Computed values

Task: estimate the r²SCAN+rVV10 result for HfFePd6 [P4/mmm] (-1.6% biaxial strain in the (001) plane).
Answer: net spin moment 0.6 Bohr magnetons per atom

Q: What does DFT (r2SCAN) give for cubic TiTaFeCo [F-43m] (under biaxial strain of -1% in the (001) plane)?
A: The net spin moment is 0.5 Bohr magnetons per atom.